DFT results

trigonal Zr3S5Te (P3m1), +3% uniaxial strain along [11-20] / r2SCAN+SOC / density of states within about 0.2 eV of the Fermi level: 0.184 states/eV per atom
tetragonal CaAgMgSi2 (I-4m2), on the lattice of CaAgZnSi2 / DFT (r2SCAN) / density of states within about 0.2 eV of the Fermi level: 0.180 states/eV per atom